MS2 run on InSbTe₃, two-dimensional crystal, biaxial strain ε_∥ = +3.2% finished: energy relative to the unstrained cell = 13.36 meV/atom, mean in-plane stress, positive in tension = 2.179 N/m